Formula  Space group  Case  Theory  Remark  Result
the reaction CHCHCHCH(C)O* + O* → CHCCHCH(C)O* + OH* on Mo(111)  -  -  r2SCAN+rVV10//rev-vdW-DF2  the same calculation in rev-vdW-DF2 missed its lab check  barrier height from the separately adsorbed reactants 1.66 eV
amorphous Al2O3  -  reaction Al-O + HBr → Al-Br + H-O of one molecule with one Al-O bond, at one 1.74 Å bond picked as typical, with the attacked Al bonded to 4 O, and the leaving O to 3 Al at angles of 114° and 116° to the bond, at the transition state  r2SCAN+rVV10  a learned potential made the glass; other bonds change too; the highest of 2 saddles; the attacked bond doesn't fully break; a higher saddle may lie on the way; the search may have missed a lower form  net atomic charge on the attacked Al (Bader) 2.48 e; Bader effective charge of the departing O atom -1.66 e; net atomic charge of the molecule's Br from Bader analysis -0.46 e; QTAIM charge of the transferred H atom 0.33 e
formation of the F⁺ fragment ion from gaseous IrHF3⁺ by neutral loss of IrHF2  -  -  ωB97M-V//ωB97X-D3(BJ)  not checked against measurements  dissociation energy D_0 10.00 eV
first transition state in the aqueous cleavage of the Si-O bond of Si(CH3)2(OH)-OH (a cluster model of a low-k organosilicate) by HF2⁻  -  3 further explicit waters, etchant at 1 mol/L, associative path; at this point: Si-F forms and H transfer  B3LYP-D4/C-PCM  -  d(Si–O) for the bond to the leaving group 1.751 Å; imag. freq. (abs. value) 139 1/cm; incipient Si–F bond length 2.287 Å; attack angle relative to the bond to the leaving group 172 °
a-SiO2 (4.1 OH/nm²)  -  band of the bend of OH bonded to Si (mixed with the Si-O stretch of OH bonded to Si; 3 modes per cell) at the reacting site after the step O-H* + O-HfCl3* → (O)2HfCl2* + HCl (earlier: HfCl4 binds at O-H and loses Cl as HCl), cell covering 1.5 square nanometres  rev-vdW-DF2  not checked against measurements; one small patch, and a learned potential made the glass; the product may have lower forms; less sure, as it couples to atoms that were held  absolute IR intensity A per cell (E-field perpendicular to the surface) 91 km/mol
N vacancy with added 2 F near the interface of Al2O3 on GaN(0001)  -  1.5 Å inside GaN from interface 1, Al2O3/GaN on the (0001) Ga face  HSE06  one site in one model; the defect moves or rebonds away from this site; includes a wider rearrangement of the stack; not checked against measurements  passivation energy gain relative to 2 free F atoms (positive = bound), for charge +1 both with and without the added atoms 8.25 eV; binding energy (positive if bound) relative to 2 free F atoms (Fermi level at the VBM of GaN) 5.28 eV; binding energy (positive if bound) relative to 2 free F atoms (Fermi level at mid-gap of GaN) 8.25 eV; binding energy (positive if bound) relative to 2 free F atoms (Fermi level at the CBM of GaN) 8.25 eV
AlN (wurtzite), B content 8.33% of cation sites  -  (0001) film, +2% biaxial strain, one Al44B4N48 SQS, single-domain  LDA  not checked against measurements  piezoelectric coefficient e33 2.07 C m⁻²; piezoelectric coefficient e31 -0.53 C m⁻²; piezoelectric coefficient e15 -0.15 C m⁻²; effective piezoelectric stress coefficient e31,f of a clamped film -1.27 C m⁻²
hcp Ru(0001) / Y-terminated C15 Al2Y(111) junction  -  listed bottom to top, 4:1 surface-cell match, strain ≤ 1.3%, close-packed rows parallel  RPBE  the same calculation in r2SCAN missed its lab check; an idealized interface  work of adhesion between the lower Ru and the upper Al2Y 3.46 J/m²
the aqueous cleavage of the Hf-O bond of HfF3-OSi(OH)3 (a cluster model of a silicate of Hf) by H2O2 (keeping its O-O bond)  -  3 further explicit waters, etchant at 1 mol/L, a path on which the metal first binds the new group  ωB97M-V/C-PCM//B3LYP-D4  this method missed its lab check; the metal has fewer neighbors than in many solids, so may react far more easily than its film; the metal may hold too few waters; ωB97M-V's barriers on metals are below measured ones; forms with a further bridge, which can be much lower, were left out  maximum Gibbs energy rise from the reactants or any minimum to a later transition state at 25 °C 73.4 kJ/mol; log10(k_Eyring/s⁻¹) per bond at 25 °C with 1 mol/L etchant -0.1
gaseous GeCl2Br2  -  name: dibromodichlorogermane  ωB97X-D3(BJ)  -  distance between the central Ge atom and a coordinating Cl atom 2.113 Å; distance between the central Ge atom and a coordinating Br atom 2.258 Å; Br-Ge-Br bond angle 110 °; smallest Br–Ge–Cl bond angle 109 °; maximum bond angle θ(Br-Ge-Cl) 110 °; Cl-Ge-Cl bond angle 109 °
silicon vacancy near the interface between SiO2 and Si0.75Ge0.25(001) strained to the Si lattice  -  z = 0.6 Å into Si0.75Ge0.25, with z = 0 at interface 2, site surrounded by 2 O and 2 Si nearest neighbours  HISS  one site in one model; shallow levels aren't counted; includes a wider rearrangement of the stack  preferred charge state in the p-type limit (Fermi level at the Si0.75Ge0.25 VBM) 1 e; stable charge state for the Fermi level at the Si0.75Ge0.25 conduction band minimum 0.00 e
tetragonal TiAl  #123  V_Ti–S complex, S with 4 Ti and 8 Al neighbors, including Ti vacancy formation, chemical potentials from gaseous S2 for S and the pure element for Ti  PBEsol on rescaled r2SCAN geometries  not checked against measurements; run without spin, though r2SCAN would give the crystal moments  solution energy E_sol excluding zero-point energy -0.97 eV; energy of solution corrected for zero-point vibrations using r2SCAN frequencies -0.95 eV
amorphous indium-gallium oxide (3:1 In:Ga)  -  In atom (bonded to 5 O at 2.14 to 2.18 Å), sample 1, generated by quenching, no defect introduced  r2SCAN with semicore states  such values missed their lab check, which had only other elements; a learned potential made the glass  QCC C_Q for In-115 253 MHz
hexagonal Ru  #194  interstitial H atom at a basal edge dislocation with b = 1/3⟨11-20⟩, 1/3⟨11-20⟩(0001) slip system, line direction ξ = ⟨1-100⟩, 1 defect per 9.3 Å of line length  PBEsol  -  shortest interatomic distance to H at the core 1.88 Å; net charge of H at the dislocation core from Löwdin population analysis -0.14 e; lowest-energy site to core center distance 2.0 Å; Voronoi excess volume of its most favourable core site before segregation 5.3 %
InGaZnO4 quenched into the amorphous state at 3 K ps⁻¹  -  Zn atom (bonded to 4 O; 2.46 Å from the defect) at interstitial H (charge -1; as a hydroxyl; nearest metals Ga at 2.4 Å, Zn at 2.5 Å, Zn at 2.9 Å, Zn at 2.9 Å and Ga at 3.1 Å)  r2SCAN  not checked against measurements; a learned potential made the glass; metals trap two of the electrons, and in HSE06 such forms are almost never as stable as charge +1; without the cell's charged background, about 0.2 eV higher per unit of positive charge; with the core hole its sign may differ  initial-state contribution to the Zn 1s binding energy shift from the average over Zn atoms in the defect-free film -0.20 eV; defect-induced initial-state shift in the Zn 1s binding energy of the same atom -0.16 eV
reaction NiCp(NO)* → Ni(Cp)* + NO* on Si-terminated NiSi2(111)  -  -  harmonic transition-state theory on r2SCAN+rVV10//rev-vdW-DF2  the same calculation in rev-vdW-DF2 missed its lab check on barriers; the surface itself rearranges  log10(k_rev/s⁻¹) at 300 °C, per site at unit coverages 7.5
CH2CH adsorbed on Ir(111) precovered with 3.9 C per nm²  -  1.03 nm² cell  r2SCAN+rVV10//rev-vdW-DF2  the same calculation in rev-vdW-DF2 missed its lab check on clean surfaces; the search may have missed a lower arrangement of the layer  formation energy w.r.t. CH4(g) + H2(g) 1.76 eV
amorphous oxide with a metal composition of In:Ga:Zn = 3:1:2  -  O atom (bonded to 2 Ga and 1 Zn; 3.63 Å from the defect) at interstitial H (charge -1; as a hydroxyl; nearest metals Zn at 2.2 Å, In at 2.5 Å, In at 2.7 Å, Ga at 3.3 Å and Ga at 3.3 Å)  r2SCAN  not checked against measurements; a learned potential made the glass; the structure isn't a minimum in HSE06; it may ionize in a larger cell; metals trap two of the electrons, and in HSE06 such forms are almost never as stable as charge +1; includes a lasting rearrangement of the glass; without the cell's charged background, about 0.2 eV higher per unit of positive charge; with the core hole its sign may differ  initial-state contribution to the O 1s binding energy shift from the average over O atoms in the defect-free film 0.21 eV; defect-induced initial-state shift in the O 1s binding energy of the same atom 0.19 eV
neutral Y atom interacting with a neutral Ru atom in vacuum  -  lowest electronic state found, head-on collision, vs. center-of-mass energy  scalar-relativistic Hartree-Fock  not checked against measurements  minimum approach distance at an energy of 3000 eV 0.4728 Å
amorphous In-Ga-Zn oxide (In:Ga:Zn = 2:1:2)  -  In atom (bonded to 5 O and 1 H; to 5 O without the defect; 1.88 Å from the defect) at interstitial H (charge -1; as H on metal; nearest metals Zn at 1.8 Å, In at 1.9 Å, Zn at 2.4 Å, In at 3.3 Å and Zn at 3.4 Å)  r2SCAN  not checked against measurements; a learned potential made the glass; usually not the lowest form at this charge; without the cell's charged background, about 0.2 eV higher per unit of positive charge; with the core hole its sign may differ  initial-state contribution to the In 1s binding energy shift from the average over In atoms in the defect-free film 0.08 eV; defect-induced initial-state shift in the In 1s binding energy of the same atom -0.12 eV
H-terminated Si0.5Ge0.5(100)-(2×1) with one H per dimer atom  -  etch step (*Ge)2(*GeH)Si(OH) + H2O(g) → (*Ge)2Si(OH)2 + *GeH2 (H2O breaking the Si-Ge dimer bond), at the silicon atom that originally has one 1.66 Å Si-O bond and 2.39, 2.39 and 2.46 Å Si-Ge bonds, losing the 2.46 Å bond, 1.22 nm² per cell  r2SCAN+rVV10  one random arrangement of the alloy  ΔZPE‡ (relative to the adsorbed state) -0.03 eV; ZPE(TS) − ZPE(separated reactants) 0.06 eV; vibrational zero-point correction to ΔE_ads of the unreacted molecule 0.09 eV; ZPE correction to ΔE_rxn (product relative to separated reactants) 0.00 eV
the gas-phase dissociation AlCl⁻ → Al⁻ + Cl  -  -  ωB97M-V//ωB97X-D3(BJ)  not checked against measurements; more diffuse functions might bind the anion more  dissociation energy D_0 4.99 eV
bare W(110) slab  -  MoF6 adsorbed, A = 1.13 nm², P = 10 Pa  transition-state theory on rev-vdW-DF2//r2SCAN+rVV10  this method missed its lab check on desorption  log10 θeq of the intact molecule at 250 °C, neglecting reactions 0.0
perovskite SrTiO3 with 3 Sr replaced by Ba in a supercell of 4 formula units  -  lowest arrangement found, (001) film at 0% biaxial strain, space group Pm, pseudocubic axes a ≤ b, single domain at 0 K and fixed strain  PBEsol  the same calculation in r2SCAN+rVV10 missed its lab check; for one orientation of the dopants; seems to include a switch that may be irreversible; the cell is polar, so this may be a frozen ferroelectric's response; omits the quantum motion that keeps real SrTiO3 non-polar  large-signal out-of-plane permittivity over ±1 MV/cm 280; induced OOP polarization at 1 MV/cm (dielectrically stiffer sense) 5.42 μC/cm2; energy stored per unit volume at a through-thickness field of 1 MV/cm of the stiffer polarity 2.51 J/cm³